{"compound": "LaY2Sc3O9", "space_group": "P1, triclinic", "system": "point defect Hf_Y (site 1 of 2), 1/4 substitution", "method": "r2SCAN meta-GGA", "cell parameter a [Å]": 3.323, "unit-cell edge length b [Å]": 7.083, "cell length c [Å]": 8.469, "per-atom volume change ΔV/V_0 [%]": -1.266}
{"compound": "HfPt2NiSi4", "space_group": "Pm, monoclinic", "system": "point defect Au_Pt (9-fold site), 1/8 substitution", "method": "PET-OMAD-S (machine-learned potential)", "substitutional energy [eV]": 1.38}
{"compound": "Zr6Ru5Pd", "space_group": "Immm, orthorhombic", "method": "r²SCAN+rVV10", "remark": "doubtful: it includes the strain energy of another functional's geometry", "heat of formation [eV/atom]": -0.68}
{"compound": "Hf4Zr3C7", "space_group": "Cm, monoclinic", "system": "point defect B_C (site 4 of 7), 1/21 substitution", "method": "r2SCAN meta-GGA", "cell parameter a [Å]": 5.729, "unit-cell edge length b [Å]": 3.308, "cell length c [Å]": 19.01, "average nearest-neighbor distance at the 6-coordinate dopant site [Å]": 2.384, "per-atom volume change ΔV/V_0 [%]": 0.466}
{"compound": "NbCo4Ag", "space_group": "F-43m", "method": "DFT (PBEsol)", "heat of formation [eV/atom]": -0.02}
{"compound": "ScV2Ga4", "space_group": "I4/mmm, tetragonal", "method": "DFT-LDA", "computed band gap [eV]": 0.00}
{"compound": "tetragonal U3Si", "system": "(101) face, 4.8 Å thick layer", "method": "r²SCAN+SOC", "DOS within ~0.2 eV of E_F [states/eV per atom]": 2.368}
{"compound": "NiZn13", "space_group": "C2/m, monoclinic", "system": "(100) face, 10.4 Å thick layer", "method": "BEEF-vdW", "work function Φ [eV]": 4.62}
{"compound": "KZnP", "system": "slab model of the (11-20) surface, ~8 Å thick", "method": "DFT (PBEsol)", "E_vac − E_CBM [eV]": 2.42}
{"compound": "Co2Cu2Al", "space_group": "R-3m", "system": "(10-11) surface, 8.8 Å film", "method": "DFT (PBEsol)", "remark": "doubtful", "magnetization M [μ_B/atom]": 0.20}
{"compound": "W2SSe2Te", "space_group": "P3m1, trigonal", "system": "neutral point defect Va_Se (site 1 of 2), pure-element reservoirs, 24-atom supercell", "method": "HSE06+D3(BJ)", "remark": "doubtful: it includes the strain energy of another functional's geometry", "formation energy E_f [eV]": 3.86}
{"compound": "Li8Ba2BiSb3", "space_group": "Pm, monoclinic", "method": "DFT (PBEsol)", "heat of formation [eV/atom]": -0.77}